HfB12 (Fm-3m) was studied in RPA@r2SCAN, where its formation energy equals -0.18 eV per atom.